Relaxed structures from a DFT study of an In vacancy near the interface of Al2O3 on In0.5Ga0.5As(110)

They can include metastable forms and reference structures, such as a clean host or a free molecule. Learned potentials proposed many of the starting structures, and made any amorphous part.

A periodic cell (Al60As54Ga30H4In23O90, charge -1), relaxed in HSE06:
261
Lattice="11.849 0 0 0 12.4576 0 0.4713 -0.3127 30.4117" pbc="T T T"
As 7.353 8.454 0.116
As 1.571 8.403 0.239
As 7.549 4.373 0.388
As 1.718 0.257 0.626
H 0.804 4.333 0.558
Ga 9.014 10.173 0.594
Ga 8.887 6.634 0.693
As 7.956 0.126 0.794
Ga 2.729 10.434 0.941
Ga 2.975 2.358 1.02
Ga 2.823 6.435 0.982
Ga 8.83 2.453 1.181
H 8.775 0.003 2.061
As 10.484 6.031 2.437
In 6.128 8.446 2.442
In 0.084 8.226 2.511
In 5.994 0.098 2.601
In 11.794 0.267 2.633
In 6.064 4.332 2.586
As 10.466 10.42 2.569
As 4.45 10.463 2.637
As 10.635 2.623 2.741
As 4.493 6.403 2.713
As 4.539 2.235 2.804
As 1.574 4.239 4.285
Ga 9.093 6.323 4.491
As 1.694 0.11 4.619
Ga 9.044 2.192 4.623
As 7.658 4.273 4.646
As 1.706 8.343 4.592
As 7.658 8.379 4.567
Ga 9.001 10.462 4.61
As 7.637 0.1 4.651
Ga 3.002 6.202 4.746
Ga 3.015 10.459 4.695
Ga 2.972 2.281 4.792
In 0.186 4.23 6.511
As 10.373 6.272 6.64
In 6.037 0.075 6.732
In 11.951 0.084 6.697
As 10.383 2.175 6.707
In 6.035 4.226 6.71
As 4.445 6.297 6.739
In 6.045 8.364 6.653
In 11.938 8.36 6.655
As 4.447 10.445 6.704
As 10.366 10.456 6.678
As 4.438 2.148 6.777
As 1.663 4.207 8.717
Ga 9.018 6.272 8.733
As 7.641 8.348 8.739
As 1.678 8.358 8.74
Ga 8.99 10.44 8.746
As 1.693 0.052 8.777
As 7.63 0.062 8.804
Ga 3.047 2.147 8.83
Ga 9.013 2.134 8.768
As 7.637 4.2 8.778
Ga 3.042 6.275 8.773
Ga 3.056 10.428 8.76
In 6.022 4.177 10.845
In 11.957 4.181 10.835
As 4.441 6.257 10.802
As 10.354 6.257 10.843
In 6.041 8.321 10.822
In 11.942 8.349 10.83
As 4.464 10.407 10.785
As 10.329 10.419 10.826
In 11.949 0.03 10.858
In 6.018 0.052 10.881
As 4.415 2.111 10.9
As 10.351 2.111 10.852
Ga 8.878 10.421 12.847
As 1.73 -0.02 12.917
Ga 8.941 2.091 12.901
As 1.742 4.17 12.906
Ga 8.952 6.232 12.909
Ga 3.09 6.255 12.858
As 1.731 8.335 12.869
As 7.57 8.294 12.946
Ga 3.146 10.395 12.866
As 7.539 0.05 13
Ga 3.086 2.071 13.01
As 7.56 4.169 12.959
In 11.826 -0.066 14.858
As 10.443 2.108 14.86
As 10.386 6.222 14.942
In 11.911 8.352 14.886
As 10.252 10.336 14.85
As 4.535 10.436 14.911
In 5.931 4.142 15.05
In 12.007 4.164 14.979
As 4.332 6.227 14.986
In 5.981 8.275 15.066
As 4.409 2.036 15.153
In 6.209 0.04 15.328
Ga 2.546 6.443 16.716
Ga 2.923 10.262 16.738
As 1.558 -0.111 16.924
As 7.852 3.961 16.871
Ga 8.935 10.33 16.943
Ga 2.749 2.011 17.028
Ga 8.989 6.132 16.98
Ga 9.427 1.901 17.093
As 1.276 8.451 17.122
As 7.566 8.184 17.194
As 1.411 4.226 17.293
As 7.824 0.052 17.431
H 3.805 10.268 18.059
H 7.093 4.016 18.172
O 3.551 6.612 18.329
O 10.592 2.7 18.404
O 10.282 9.954 18.364
O 9.949 5.525 18.799
O 3.348 1.46 18.861
Al 11.205 4.284 18.921
O 10.426 0.361 19.13
O 5.037 4.062 19.107
Al 11.044 11.285 19.214
Al 2.083 0.106 19.295
Al 3.845 5.272 19.408
O 5.205 8.98 19.509
O 5.896 11.758 19.529
Al 3.875 7.84 19.553
Al 7.048 8.513 19.679
O 0.833 11.104 19.73
O 8.751 7.666 19.815
Al 9.751 9.083 19.816
Al 4.085 2.643 19.948
Al 11.045 1.746 19.979
O 8.029 9.949 19.99
O 1.042 1.328 20.23
O 2.85 4.043 20.199
Al 9.03 6.033 20.234
Al 4.85 10.614 20.16
O 5.982 2.257 20.337
O 3.189 11.287 20.29
Al 6.285 3.981 20.381
O 2.341 8.394 20.351
O 7.393 5.358 20.512
O 0.894 5.775 20.474
O 4.566 6.507 20.493
Al 6.308 0.566 20.55
O 11.019 3.593 20.621
Al 1.927 10.114 20.627
O 11.251 8.45 20.776
O 10.208 10.687 20.872
Al 0.863 7.42 20.971
O 7.986 0.391 21.126
Al 8.474 11.157 21.134
O 6.769 7.922 21.427
Al 1.764 4.619 21.462
O 3.623 2.068 21.627
Al 5.968 6.312 21.582
O 10.432 1.223 21.706
Al 1.908 1.759 21.705
O 9.925 5.931 21.819
O 5.481 4.496 21.872
O 5.176 10.132 21.909
O 5.323 0.316 21.976
Al 11.235 9.865 22.097
Al 10.377 4.194 22.165
O 1.178 9.838 22.199
Al 8.65 1.485 22.351
O 1.227 3.187 22.428
O 8.904 3.281 22.612
Al 6.588 9.268 22.581
O 7.895 10.51 22.667
O 1.379 0.47 22.79
O 2.7 5.382 22.751
O 0.636 7.086 22.776
Al 11.437 0.426 22.92
Al 5.02 1.885 22.873
Al 10.694 7.135 22.997
Al 4.771 11.487 23.015
O 6.826 2.076 23.186
O 5.228 6.54 23.154
Al 4.41 4.944 23.344
O 10.423 8.85 23.301
O 11.076 11.244 23.356
O 3.143 11.042 23.585
O 11.3 4.356 23.655
Al 2.016 9.701 23.787
O 8.921 0.484 23.854
Al 2.025 6.584 23.921
O 2.934 8.18 23.914
O 4.465 3.293 24.017
Al 7.662 3.401 23.988
O 4.269 0.733 24.191
O 11.304 1.595 24.239
Al 0.66 2.935 24.198
O 6.2 8.635 24.18
O 6.088 11.432 24.19
Al 2.449 0.246 24.268
Al 7.858 11.506 24.307
Al 4.574 7.591 24.385
O 10.163 6.577 24.578
O 6.83 4.677 24.717
Al 10.747 10.081 24.686
O 2.14 2.027 24.78
O 3.677 5.947 24.903
O 0.663 9.552 24.942
Al 9.776 1.479 25.057
O 8.956 10.326 25.1
Al 11.31 5.219 25.217
O 8.786 2.912 25.322
Al 3.72 2.528 25.428
O 0.97 6.274 25.393
Al 5.531 0.085 25.492
O 1.937 11.95 25.721
O 12.175 3.702 25.81
Al 6.59 8.353 25.881
O 7.319 0.06 25.959
O 7.557 6.865 26.103
Al 9.309 6.888 26.087
O 4.892 7.996 26.129
Al 6.811 5.201 26.359
O 4.859 1.526 26.455
O 4.718 11.241 26.452
O 3.055 3.824 26.595
Al 3.82 5.456 26.599
O 10.879 10.38 26.601
O 10.22 5.503 26.704
O 10.051 1.375 26.766
Al 0.798 9.77 26.753
Al 8.939 9.991 26.845
O 2.587 9.557 26.867
O 7.113 9.661 26.94
Al 2.999 11.315 26.899
Al 8.889 2.902 27.143
Al 1.216 6.66 27.132
Al 1.416 3.572 27.205
O 5.364 5.334 27.222
O 9.508 8.275 27.158
O 2.929 6.793 27.437
O 7.645 4.13 27.516
O 12.181 8.113 27.546
Al 3.774 8.398 27.457
Al 7.747 0.141 27.679
Al 5.725 10.498 27.746
O 0.732 5.123 27.941
O 1.023 2.011 27.974
O 0.904 11.097 28.048
O 9.013 11.393 27.955
Al 11.123 1.793 28.08
O 3.183 0.131 28.18
Al 4.795 0.957 28.168
O 7.92 1.798 28.198
O 10.316 3.371 28.311
Al 10.827 5.073 28.307
Al 10.878 11.208 28.319
O 6.148 12.118 28.392
Al 10.682 8.126 28.534
O 4.724 9.357 28.536
Al 1.4 0.256 28.738
Al 6.828 3.103 28.846
O 11.296 0.349 29.016
O 5.31 2.307 29.115
O 10.474 6.503 29.272
O 10.59 9.707 29.341
As 2.619 4.014 30.246

A periodic cell (Al60As54Ga30H4In23O90, charge -1), relaxed in HSE06:
261
Lattice="11.849 0 0 0 12.4576 0 0.4713 -0.3127 30.4117" pbc="T T T"
As 7.209 8.616 0.032
As 1.619 8.323 0.234
As 7.871 0.133 0.444
As 1.621 4.251 0.423
As 7.63 4.439 0.415
Ga 8.621 6.756 0.503
As 1.733 0.174 0.608
Ga 8.855 10.339 0.57
Ga 2.791 10.373 0.919
Ga 2.776 6.346 1.099
Ga 2.905 2.288 1.165
H 8.907 0.778 1.355
Ga 9.652 3.836 1.72
In 6.187 0.008 2.434
As 10.153 6.218 2.359
In 6.1 8.432 2.403
In 0.16 8.193 2.481
As 10.374 10.274 2.537
In 11.808 0.025 2.577
In 6.072 4.269 2.573
As 4.478 10.472 2.647
As 4.526 6.355 2.74
As 4.627 2.112 2.793
As 10.901 2.41 3.12
As 1.626 4.218 4.291
As 1.688 0.049 4.609
As 7.653 0.019 4.617
Ga 8.963 6.275 4.592
As 1.723 8.274 4.603
As 7.607 8.353 4.566
Ga 9.016 10.396 4.636
Ga 9.051 2.08 4.707
Ga 3.006 2.216 4.749
As 7.646 4.168 4.66
Ga 3.023 10.421 4.686
Ga 3.063 6.148 4.783
In 0.191 4.161 6.496
As 10.378 6.215 6.638
In 0.108 0.038 6.7
In 6.039 0.022 6.692
In 6.025 4.16 6.736
In 6.045 8.337 6.682
In 11.94 8.311 6.658
As 4.436 10.4 6.71
As 10.376 10.404 6.696
As 4.427 2.087 6.769
As 10.382 2.121 6.783
As 4.473 6.258 6.781
As 1.66 4.165 8.713
Ga 9.019 6.224 8.74
As 1.679 8.312 8.743
As 1.69 0.009 8.786
As 7.619 0.017 8.788
Ga 3.043 2.101 8.831
Ga 9.012 2.082 8.825
As 7.639 4.151 8.793
Ga 3.042 6.229 8.792
As 7.654 8.309 8.751
Ga 3.051 10.388 8.77
Ga 8.995 10.403 8.759
In 11.958 4.143 10.838
As 4.441 6.221 10.818
As 10.354 6.218 10.846
In 6.043 8.284 10.829
In 11.94 8.313 10.831
As 4.463 10.368 10.791
As 10.33 10.386 10.836
In 6.015 0.014 10.872
In 11.95 -0.006 10.87
As 4.413 2.075 10.899
As 10.352 2.073 10.893
In 6.019 4.14 10.857
As 1.733 -0.05 12.924
Ga 8.937 2.059 12.93
As 1.742 4.141 12.91
Ga 3.088 6.226 12.869
Ga 8.947 6.2 12.912
As 1.728 8.305 12.87
Ga 3.145 10.363 12.874
Ga 8.875 10.395 12.853
As 7.531 0.019 12.998
Ga 3.086 2.043 13.012
As 7.556 4.138 12.969
As 7.571 8.266 12.952
In 11.83 -0.089 14.866
As 10.446 2.082 14.878
As 10.377 6.196 14.943
In 11.9 8.324 14.879
As 10.251 10.316 14.853
As 4.529 10.409 14.921
In 12.005 4.144 14.983
As 4.331 6.207 14.994
In 5.93 4.123 15.062
In 5.982 8.254 15.074
As 4.409 2.017 15.153
In 6.202 0.016 15.328
Ga 2.542 6.434 16.72
Ga 2.906 10.234 16.742
As 1.567 -0.121 16.927
As 7.852 3.943 16.879
Ga 8.935 10.319 16.944
Ga 2.752 2.006 17.029
Ga 8.982 6.119 16.985
Ga 9.429 1.881 17.108
As 1.253 8.429 17.117
As 7.565 8.174 17.201
As 1.411 4.219 17.294
As 7.818 0.034 17.429
H 3.776 10.207 18.071
H 7.092 3.992 18.179
O 3.554 6.624 18.326
O 10.588 2.706 18.407
O 10.282 9.96 18.365
O 9.943 5.53 18.796
O 3.349 1.47 18.864
Al 11.201 4.289 18.919
O 10.427 0.371 19.123
O 5.04 4.076 19.107
Al 11.044 11.294 19.212
Al 2.084 0.114 19.298
Al 3.85 5.288 19.41
Al 3.879 7.859 19.546
O 5.212 8.997 19.519
O 5.894 11.774 19.54
Al 7.05 8.526 19.687
O 0.833 11.113 19.729
O 8.752 7.679 19.816
Al 9.752 9.096 19.821
Al 4.088 2.657 19.948
Al 11.043 1.753 19.981
O 8.031 9.963 19.996
O 1.042 1.335 20.23
O 2.852 4.059 20.195
Al 9.027 6.046 20.23
Al 4.854 10.628 20.177
O 5.983 2.27 20.337
O 2.342 8.405 20.343
O 3.191 11.298 20.288
Al 6.286 3.994 20.384
O 7.391 5.373 20.512
O 0.891 5.788 20.469
O 4.57 6.526 20.491
Al 6.308 0.581 20.562
O 11.018 3.603 20.619
Al 1.93 10.124 20.623
O 11.253 8.464 20.775
O 10.21 10.702 20.871
Al 0.864 7.433 20.967
O 7.987 0.406 21.134
Al 8.476 11.171 21.143
O 6.773 7.938 21.435
Al 1.763 4.634 21.456
O 3.626 2.086 21.628
Al 5.969 6.328 21.584
O 10.431 1.231 21.705
Al 1.912 1.771 21.702
O 9.923 5.947 21.812
O 5.478 4.512 21.872
O 5.177 10.149 21.923
O 5.322 0.333 21.986
Al 11.24 9.881 22.096
Al 10.372 4.211 22.157
O 1.184 9.852 22.195
Al 8.651 1.498 22.361
O 1.23 3.2 22.419
O 8.904 3.297 22.61
Al 6.593 9.286 22.589
O 2.698 5.398 22.746
O 7.893 10.531 22.675
O 1.383 0.489 22.793
O 0.636 7.1 22.772
Al 11.44 0.44 22.919
Al 5.019 1.902 22.882
Al 10.693 7.152 22.99
Al 4.774 11.506 23.03
O 6.826 2.095 23.192
O 5.231 6.552 23.157
Al 4.406 4.96 23.343
O 10.424 8.866 23.295
O 11.08 11.259 23.354
O 11.306 4.384 23.636
O 3.143 11.062 23.592
Al 2.022 9.717 23.784
O 8.923 0.505 23.87
Al 2.024 6.602 23.918
O 2.939 8.195 23.907
O 4.463 3.313 24.023
Al 7.667 3.418 23.993
O 4.266 0.757 24.202
O 11.305 1.616 24.229
Al 0.656 2.955 24.179
O 6.198 8.651 24.184
O 6.09 11.459 24.202
Al 2.449 0.266 24.274
Al 7.859 11.53 24.329
Al 4.577 7.606 24.385
O 10.155 6.593 24.57
O 6.836 4.69 24.73
Al 10.751 10.093 24.684
O 2.134 2.055 24.789
O 3.671 5.961 24.901
O 0.668 9.558 24.931
Al 9.789 1.5 25.07
O 8.957 10.333 25.092
Al 11.304 5.245 25.201
O 8.8 2.94 25.32
Al 3.721 2.543 25.433
O 0.969 6.29 25.39
Al 5.536 0.102 25.515
O 1.93 11.976 25.726
O 12.153 3.722 25.785
Al 6.591 8.368 25.885
O 7.32 0.062 25.992
O 7.56 6.882 26.107
Al 9.312 6.907 26.088
O 4.894 8.005 26.131
Al 6.816 5.218 26.372
O 4.702 11.254 26.448
O 4.857 1.55 26.462
O 3.045 3.84 26.615
Al 3.819 5.473 26.594
O 10.893 10.388 26.585
O 10.242 5.532 26.704
Al 0.799 9.778 26.742
O 10.09 1.428 26.773
O 2.586 9.568 26.849
Al 8.935 10.007 26.834
O 7.105 9.679 26.943
Al 2.986 11.335 26.908
Al 8.913 2.941 27.137
Al 1.216 6.672 27.131
Al 1.386 3.578 27.157
O 5.361 5.345 27.219
O 9.507 8.297 27.151
O 2.929 6.806 27.437
Al 3.77 8.414 27.449
O 7.673 4.178 27.542
O 12.182 8.124 27.553
Al 7.749 0.152 27.738
Al 5.71 10.518 27.743
O 0.751 5.127 27.947
O 9.038 11.412 27.912
O 1.026 2.055 27.998
O 0.922 11.104 28.038
Al 11.121 1.823 28.125
O 3.18 0.17 28.182
Al 4.799 0.999 28.181
O 7.931 1.834 28.152
O 10.323 3.409 28.327
Al 10.838 5.104 28.315
Al 10.883 11.216 28.314
O 6.119 12.139 28.388
Al 10.674 8.167 28.537
O 4.696 9.385 28.539
Al 1.398 0.268 28.732
Al 6.88 3.105 28.857
O 11.321 0.354 29.013
O 5.34 2.355 29.11
O 10.436 6.539 29.262
O 10.573 9.736 29.339
H 2.813 3.932 29.485

A periodic cell (Al60As54Ga30H4In23O90, charge -2, net moment 1 μB), relaxed in HSE06:
261
Lattice="11.849 0 0 0 12.4576 0 0.4713 -0.3127 30.4117" pbc="T T T"
As 7.339 8.458 0.132
As 1.576 8.374 0.255
As 7.567 4.351 0.397
As 1.722 0.228 0.628
H 0.79 4.307 0.595
Ga 8.942 10.236 0.612
As 7.965 0.121 0.713
Ga 8.819 6.604 0.695
Ga 9.221 2.486 0.761
Ga 2.974 2.33 1.039
Ga 2.822 6.408 1.016
Ga 2.725 10.409 0.959
H 8.829 0.213 1.955
As 10.455 6.014 2.427
In 6.107 8.42 2.445
In 6.046 0.055 2.535
In 0.056 8.207 2.509
In 11.797 0.251 2.639
In 6.101 4.284 2.56
As 10.459 10.405 2.563
As 4.506 6.355 2.732
As 4.449 10.45 2.652
As 4.567 2.189 2.801
As 10.648 2.59 2.759
As 1.586 4.221 4.293
Ga 9.083 6.296 4.486
As 1.702 0.086 4.628
As 7.644 0.073 4.628
Ga 9.056 2.16 4.58
As 7.664 4.24 4.644
As 1.703 8.319 4.588
As 7.659 8.36 4.567
Ga 9.01 10.443 4.6
Ga 3.015 10.435 4.701
Ga 2.988 2.254 4.777
Ga 3.011 6.182 4.752
In 0.18 4.198 6.504
As 10.375 6.25 6.64
In 11.94 8.339 6.648
In 6.047 0.055 6.706
In 11.951 0.071 6.695
As 10.372 2.15 6.707
In 6.045 4.205 6.699
In 6.056 8.346 6.651
As 4.453 10.425 6.712
As 10.369 10.436 6.682
As 4.446 2.128 6.779
As 4.455 6.279 6.75
As 1.666 4.189 8.716
Ga 9.024 6.252 8.73
As 1.681 8.34 8.741
As 7.649 8.331 8.746
Ga 8.997 10.424 8.744
As 1.696 0.035 8.781
As 7.632 0.045 8.797
Ga 3.052 2.128 8.825
Ga 9.022 2.115 8.769
As 7.641 4.181 8.782
Ga 3.047 6.256 8.774
Ga 3.061 10.411 8.76
In 6.028 4.162 10.844
In 11.963 4.165 10.833
As 4.443 6.241 10.813
As 10.358 6.241 10.849
In 6.045 8.305 10.822
In 11.946 8.334 10.827
As 4.468 10.392 10.792
As 10.332 10.405 10.833
In 6.024 0.037 10.872
In 11.954 0.017 10.858
As 4.418 2.096 10.905
As 10.353 2.096 10.863
As 1.732 -0.032 12.924
Ga 8.946 2.079 12.909
As 1.744 4.157 12.914
Ga 3.093 6.243 12.866
Ga 8.956 6.22 12.913
As 1.732 8.322 12.874
Ga 3.15 10.382 12.87
Ga 8.883 10.409 12.851
As 7.541 0.038 13.002
Ga 3.09 2.058 13.013
As 7.562 4.157 12.966
As 7.573 8.282 12.953
In 11.829 -0.074 14.866
As 10.443 2.099 14.876
In 11.915 8.343 14.891
As 10.253 10.327 14.862
As 4.536 10.427 14.917
In 12.01 4.155 14.986
As 4.333 6.218 14.998
As 10.386 6.213 14.953
In 5.933 4.133 15.054
In 5.985 8.267 15.072
As 4.41 2.026 15.163
In 6.214 0.031 15.328
Ga 2.547 6.436 16.729
Ga 2.927 10.257 16.747
As 1.56 -0.117 16.935
As 7.849 3.956 16.882
Ga 2.752 2.005 17.039
Ga 8.986 6.128 16.989
Ga 8.935 10.325 16.953
Ga 9.428 1.897 17.108
As 1.278 8.446 17.13
As 7.562 8.18 17.209
As 1.408 4.22 17.304
As 7.822 0.046 17.439
H 3.813 10.264 18.064
H 7.089 4.014 18.182
O 3.545 6.606 18.347
O 10.59 2.697 18.421
O 10.275 9.952 18.381
O 9.941 5.52 18.813
O 3.345 1.457 18.875
Al 11.202 4.282 18.939
O 5.029 4.059 19.125
O 10.422 0.359 19.15
Al 11.035 11.281 19.237
Al 2.077 0.104 19.308
Al 3.836 5.268 19.428
O 5.198 8.978 19.523
O 5.898 11.758 19.546
Al 3.868 7.837 19.57
Al 7.039 8.509 19.699
O 0.827 11.102 19.745
O 8.74 7.661 19.83
Al 9.742 9.079 19.831
Al 11.04 1.743 20.001
Al 4.078 2.638 19.967
O 8.022 9.945 20.01
O 1.038 1.328 20.241
O 2.84 4.038 20.215
Al 9.018 6.027 20.245
Al 4.847 10.615 20.175
O 5.979 2.253 20.348
O 3.183 11.283 20.296
Al 6.276 3.976 20.401
O 2.333 8.392 20.362
O 7.381 5.355 20.527
O 0.883 5.77 20.479
O 4.557 6.505 20.511
Al 6.31 0.565 20.57
O 11.013 3.588 20.638
Al 1.921 10.113 20.646
O 11.242 8.446 20.782
O 10.199 10.684 20.886
Al 0.853 7.416 20.981
O 7.987 0.388 21.153
Al 8.466 11.151 21.158
O 6.757 7.92 21.447
Al 1.748 4.614 21.475
O 3.614 2.061 21.643
Al 5.955 6.307 21.604
O 10.43 1.219 21.732
Al 1.897 1.755 21.723
O 9.914 5.923 21.823
O 5.465 4.49 21.887
O 5.17 10.133 21.919
O 5.32 0.313 21.987
Al 11.226 9.862 22.113
Al 10.361 4.187 22.181
O 1.166 9.83 22.21
Al 8.652 1.474 22.388
O 1.216 3.183 22.445
O 8.889 3.274 22.622
Al 6.575 9.27 22.602
O 7.882 10.51 22.688
O 1.364 0.463 22.798
O 2.686 5.38 22.758
O 0.62 7.078 22.78
Al 5.01 1.875 22.898
Al 11.425 0.421 22.954
Al 10.678 7.131 23.001
Al 4.76 11.489 23.031
O 6.816 2.065 23.213
O 5.214 6.529 23.175
O 10.399 8.845 23.3
Al 4.392 4.936 23.363
O 11.063 11.235 23.371
O 3.129 11.03 23.574
O 11.285 4.352 23.665
Al 2.003 9.697 23.806
O 8.925 0.48 23.897
Al 2.008 6.579 23.934
O 2.92 8.172 23.918
O 4.446 3.284 24.038
Al 7.661 3.387 24.012
O 4.257 0.709 24.189
Al 0.647 2.931 24.222
O 6.175 8.632 24.192
O 6.072 11.419 24.209
Al 2.439 0.235 24.271
O 11.298 1.584 24.276
Al 7.841 11.511 24.339
Al 4.555 7.582 24.402
O 10.136 6.574 24.572
O 6.826 4.673 24.717
Al 10.726 10.07 24.699
O 2.129 2.014 24.79
O 3.649 5.933 24.914
O 0.636 9.522 24.938
Al 9.787 1.461 25.131
O 8.935 10.314 25.112
Al 11.294 5.222 25.227
O 8.789 2.901 25.337
O 0.95 6.281 25.399
Al 5.502 0.072 25.513
Al 3.691 2.536 25.458
O 1.91 11.919 25.701
O 12.169 3.712 25.816
Al 6.566 8.352 25.895
O 7.295 0.049 25.977
O 7.536 6.868 26.103
Al 9.289 6.899 26.085
O 4.874 7.981 26.141
Al 6.79 5.202 26.359
O 4.836 1.526 26.455
O 4.668 11.241 26.469
O 3.008 3.81 26.626
Al 3.781 5.439 26.614
O 10.872 10.376 26.6
O 10.221 5.541 26.705
Al 0.784 9.743 26.747
O 10.041 1.387 26.848
O 2.573 9.526 26.834
O 7.078 9.664 26.95
Al 8.904 9.989 26.859
Al 2.935 11.306 26.929
Al 1.191 6.655 27.146
Al 8.87 2.915 27.158
Al 1.359 3.555 27.249
O 5.334 5.322 27.207
O 9.482 8.283 27.161
O 2.905 6.782 27.447
O 7.622 4.144 27.513
Al 3.751 8.387 27.465
O 12.155 8.107 27.553
Al 7.727 0.147 27.702
Al 5.686 10.504 27.756
O 0.707 5.128 27.96
O 0.946 11.075 28.021
O 8.995 11.39 27.951
O 0.938 2.026 28.056
O 3.146 0.163 28.17
Al 4.768 0.972 28.176
O 7.876 1.813 28.19
Al 11.021 1.803 28.287
O 10.267 3.434 28.28
Al 10.799 5.105 28.316
Al 10.874 11.173 28.311
O 6.116 12.124 28.397
O 4.688 9.358 28.542
Al 10.653 8.131 28.55
Al 1.367 0.255 28.748
Al 6.81 3.127 28.865
O 11.316 0.262 29.035
O 5.285 2.326 29.114
O 10.448 6.52 29.285
O 10.572 9.706 29.343
As 2.603 3.992 30.282
